First-principles data

pseudomorphic Si0.5Ge0.5 on Si(001), Ge atom (bonded to 3 Si at 2.40 to 2.47 Å; 2.1 Å from the defect's centre; 2.0 Å into the Si0.5Ge0.5 from the interface) at a Si vacancy (charge -1; spin moment 1 μB; 0.7 Å into the Si0.5Ge0.5 from the interface) in a stack; r2SCAN ΔSCF on HSE06 geometries (remark: atoms' shifts narrowly missed their lab check; one small model of the interface; the mean of any spin-split line; includes a move of the unpaired electrons, which photoemission may not show); Ge 2p core-level shift relative to the same atom in the defect-free structure: -0.86 eV
Ge(001)–GeO₂ interface, Ge atom (bonded to 4 O at 1.72 to 1.74 Å; 3.7 Å from the defect's centre; 3.1 Å into the amorphous GeO2 from the interface) at interstitial H (charge -1; 3.9 Å into the amorphous GeO2 from the interface) in a stack; PBEsol ΔSCF on HSE06 geometries (remark: atoms' shifts narrowly missed their lab check; one small model of the interface; a bond of the stack has broken); Ge 2p core-level shift relative to the same atom in the defect-free structure: -0.13 eV; initial-state component of the Ge 2p CLS vs. the same atom in the defect-free cell: -0.11 eV; final-state term of ΔEB(Ge 2p) relative to the same atom in the defect-free model: -0.02 eV